Relaxed structures from a DFT study of CH3CH adsorbed on Ir(100)

They can include metastable forms and reference structures, such as a clean host or a free molecule. Learned potentials proposed many of the starting structures, and made any amorphous part.

A slab (C2H4Ir80), relaxed in rev-vdW-DF2 with the first 48 atoms held:
86
Lattice="10.9144 0 0 0 10.9144 0 0 0 25" pbc="T T F"
Ir 0 0 6
Ir 2.729 0 6
Ir 5.457 0 6
Ir 8.186 0 6
Ir 0 2.729 6
Ir 2.729 2.729 6
Ir 5.457 2.729 6
Ir 8.186 2.729 6
Ir 0 5.457 6
Ir 2.729 5.457 6
Ir 5.457 5.457 6
Ir 8.186 5.457 6
Ir 0 8.186 6
Ir 2.729 8.186 6
Ir 5.457 8.186 6
Ir 8.186 8.186 6
Ir 1.364 1.364 7.929
Ir 4.093 1.364 7.929
Ir 6.822 1.364 7.929
Ir 9.55 1.364 7.929
Ir 1.364 4.093 7.929
Ir 4.093 4.093 7.929
Ir 6.822 4.093 7.929
Ir 9.55 4.093 7.929
Ir 1.364 6.822 7.929
Ir 4.093 6.822 7.929
Ir 6.822 6.822 7.929
Ir 9.55 6.822 7.929
Ir 1.364 9.55 7.929
Ir 4.093 9.55 7.929
Ir 6.822 9.55 7.929
Ir 9.55 9.55 7.929
Ir 0 0 9.859
Ir 2.729 0 9.859
Ir 5.457 0 9.859
Ir 8.186 0 9.859
Ir 0 2.729 9.859
Ir 2.729 2.729 9.859
Ir 5.457 2.729 9.859
Ir 8.186 2.729 9.859
Ir 0 5.457 9.859
Ir 2.729 5.457 9.859
Ir 5.457 5.457 9.859
Ir 8.186 5.457 9.859
Ir 0 8.186 9.859
Ir 2.729 8.186 9.859
Ir 5.457 8.186 9.859
Ir 8.186 8.186 9.859
Ir 1.364 1.369 11.828
Ir 4.095 1.366 11.829
Ir 6.821 1.36 11.826
Ir 9.548 1.366 11.829
Ir 1.364 4.087 11.827
Ir 4.093 4.092 11.826
Ir 6.821 4.095 11.828
Ir 9.55 4.092 11.826
Ir 1.364 6.821 11.818
Ir 4.088 6.82 11.812
Ir 6.822 6.823 11.811
Ir 9.555 6.82 11.812
Ir 4.086 9.548 11.81
Ir 6.822 9.549 11.815
Ir 9.557 9.548 11.81
Ir 1.364 9.55 11.818
Ir 2.736 2.729 13.648
Ir 10.906 2.729 13.648
Ir 0.001 5.459 13.639
Ir 2.727 5.459 13.639
Ir 5.447 5.478 13.634
Ir 8.195 5.478 13.634
Ir 2.731 8.185 13.637
Ir 5.456 8.184 13.634
Ir 8.187 8.184 13.634
Ir 10.912 8.185 13.637
Ir 0 10.912 13.639
Ir 2.729 10.912 13.639
Ir 5.451 10.892 13.632
Ir 8.192 10.892 13.632
Ir 5.485 2.73 13.714
Ir 8.158 2.73 13.714
C 6.822 2.657 15.327
H 6.823 1.648 15.77
H 6.821 4.745 15.98
C 6.821 3.719 16.391
H 5.929 3.61 17.034
H 7.709 3.61 17.038

A slab (C2H4Ir80), relaxed in rev-vdW-DF2 with the first 48 atoms held:
86
Lattice="10.9144 0 0 0 10.9144 0 0 0 25" pbc="T T F"
Ir 0 0 6
Ir 2.729 0 6
Ir 5.457 0 6
Ir 8.186 0 6
Ir 0 2.729 6
Ir 2.729 2.729 6
Ir 5.457 2.729 6
Ir 8.186 2.729 6
Ir 0 5.457 6
Ir 2.729 5.457 6
Ir 5.457 5.457 6
Ir 8.186 5.457 6
Ir 0 8.186 6
Ir 2.729 8.186 6
Ir 5.457 8.186 6
Ir 8.186 8.186 6
Ir 1.364 1.364 7.929
Ir 4.093 1.364 7.929
Ir 6.822 1.364 7.929
Ir 9.55 1.364 7.929
Ir 1.364 4.093 7.929
Ir 4.093 4.093 7.929
Ir 6.822 4.093 7.929
Ir 9.55 4.093 7.929
Ir 1.364 6.822 7.929
Ir 4.093 6.822 7.929
Ir 6.822 6.822 7.929
Ir 9.55 6.822 7.929
Ir 1.364 9.55 7.929
Ir 4.093 9.55 7.929
Ir 6.822 9.55 7.929
Ir 9.55 9.55 7.929
Ir 0 0 9.859
Ir 2.729 0 9.859
Ir 5.457 0 9.859
Ir 8.186 0 9.859
Ir 0 2.729 9.859
Ir 2.729 2.729 9.859
Ir 5.457 2.729 9.859
Ir 8.186 2.729 9.859
Ir 0 5.457 9.859
Ir 2.729 5.457 9.859
Ir 5.457 5.457 9.859
Ir 8.186 5.457 9.859
Ir 0 8.186 9.859
Ir 2.729 8.186 9.859
Ir 5.457 8.186 9.859
Ir 8.186 8.186 9.859
Ir 1.363 1.367 11.829
Ir 4.095 1.358 11.81
Ir 6.823 1.36 11.812
Ir 9.551 1.364 11.825
Ir 1.368 4.093 11.826
Ir 4.094 4.093 11.815
Ir 6.82 4.093 11.812
Ir 9.548 4.093 11.828
Ir 1.363 6.819 11.829
Ir 4.095 6.828 11.81
Ir 6.823 6.826 11.812
Ir 9.551 6.822 11.825
Ir 1.36 9.55 11.828
Ir 4.093 9.55 11.818
Ir 6.822 9.55 11.818
Ir 9.556 9.55 11.827
Ir -0.001 0.008 13.648
Ir 2.731 0 13.639
Ir 5.457 0.002 13.637
Ir 2.751 2.722 13.631
Ir 5.458 2.727 13.634
Ir 8.165 2.719 13.634
Ir 2.751 5.464 13.632
Ir 5.458 5.459 13.634
Ir 8.165 5.467 13.634
Ir -0.001 8.178 13.648
Ir 2.731 8.186 13.639
Ir 5.457 8.184 13.637
Ir 8.184 8.187 13.639
Ir 8.184 10.913 13.639
Ir 10.913 2.756 13.714
Ir 10.913 5.429 13.714
C 0.072 4.093 15.326
H 1.081 4.092 15.768
H 8.899 4.097 15.975
C 9.923 4.093 16.39
H 10.03 3.201 17.032
H 10.033 4.981 17.037
